Calculated properties

C3 Hf2 Ti1 in No. 164, Mo_Ti, site fraction 1/4 by PBEsol -> average DOS within approximately ±0.4 eV of the Fermi level 0.236 states/eV per atom
SnPbPCl in P2/m by PET-OMAD-S (machine-learned potential) -> V/N 26.1 Å^3/atom
alpha-Ga2O3, (10-11) facet, 4.2 Å thick film by PBE+D3 -> ionisation energy 7.03 eV
Mg1 Se2 Zn1 in No. 166, (10-10) facet, 4.4 Å thick film by HSEsol -> calculated direct band gap 0.954 eV
Hf1 O6 Sr2 Ti1 in No. 87 by PBEsol -> a-axis length 5.600 Å, c-axis lattice parameter 8.042 Å
CaMg3H8 in Immm, neutral Mg vacancy (site 1 of 2), 24-atom cell, from the pure elements by PET-OMat-S (machine-learned potential) -> ΔEf 4.53 eV
Nb1 S2 Se2 W1 in No. 8, isolated sheet, 1-layer by r2SCAN+rVV10 (remark: doubtful: it includes the strain energy of another functional's geometry) -> formation enthalpy -0.84 eV atom⁻¹
N3 Sc2 Y1 in No. 139 by PBE (remark: doubtful: it includes the strain energy of another functional's geometry) -> formation enthalpy -1.79 eV atom⁻¹
As1 Ga1 Sc2 Ta2 in No. 22, neutral V_As, 36-atom supercell, referenced to the pure elements by r2SCAN+D3(BJ) (remark: doubtful: it includes the strain energy of another functional's geometry) -> ΔEf 4.75 eV
Ta6SnPb in Pm-3 by PBEsol (remark: doubtful: the cell and its end members may not have kept one structure) -> energy relative to the composition-weighted average of Ta3Sn and Ta3Pb in their Pm-3n forms -0.031 meV per atom
B4 Hf1 Mg1 in No. 71 by PBE -> formation enthalpy -0.51 eV atom⁻¹
Ir1 Pt1 Si2 in No. 31, (100) facet, 7.1 Å thick film by LDA -> average DOS within approximately ±0.4 eV of the Fermi level 0.443 states/eV per atom
Ni1 Si1 V1 in No. 216 by r2SCAN -> average DOS within approximately ±0.2 eV of the Fermi level 1.123 states/eV per atom, average band velocity magnitude at EF 1.478 10⁵ m/s, near-EF spin polarization 96.82 %, largest local spin magnetic moment μ_spin 0.977 μ_B
chalcopyrite AgGaS2 in I-42d, (110) surface, 10.0 Å film by revPBE -> electron affinity χ 4.06 eV
O5 S3 Sn4 in No. 1 by MACE-MPA-0+D3(BJ) (machine-learned potential) -> Hill-averaged shear modulus GH 29.99 GPa, Young's modulus (Voigt–Reuss–Hill average) 79.42 GPa, highest Γ-point phonon frequency of the simulation cell 602.2 1/cm, energy relative to the composition-weighted average of SnO2 and SnS2 in their Pbcn forms 165.0 meV per atom, Poisson's ratio (Voigt–Reuss–Hill average) 0.324, longitudinal sound velocity vl (polycrystalline) 4.453 km s⁻¹
cubic SrF2, (110) facet, 10.4 Å thick film by PBE -> ionisation energy 6.44 eV; vs experiment: SrF2 (Fm-3m): ionisation energy 10.96 eV (printed as work function, counted from valence band top)
Mo1 S1 Se3 W1 in No. 8, isolated sheet, 1-layer by r2SCAN+D3(BJ) -> direction-averaged hole mass mh (harmonic mean) 0.509 mₑ
Ge2 N2 O1 in No. 36, (010) facet, 8.7 Å thick film by PBEsol -> mean nearest-neighbour (NN) spacing 1.772 Å, film thickness t from the outermost nuclear positions 7.295 Å, minimum distance between any two atoms 1.721 Å
Be3 Bi1 P1 in No. 25 by PBEsol -> average DOS within approximately ±0.4 eV of the Fermi level 0.172 states/eV per atom
Ag1 Al4 Co1 in No. 166, (11-20) facet, 8.3 Å thick film by AM05 -> average DOS within approximately ±0.2 eV of the Fermi level 0.521 states/eV per atom
As1 Pt1 Sr1 in No. 194, (11-20) facet, 6.3 Å thick film by RPBE -> workfunction 3.22 eV
Al4 As1 P3 in No. 215 by PBEsol -> CBM effective mass 0.29 mₑ
Pt1 Se3 Te1 Zr1 in No. 156, neutral Zr_i, cell size N_atoms = 24 by r2SCAN+D3(BJ) -> maximum host-atom displacement 2.855 Å
Al2Ga2P3As in Amm2 by PET-OMat-S (machine-learned potential) -> formation enthalpy -0.49 eV atom⁻¹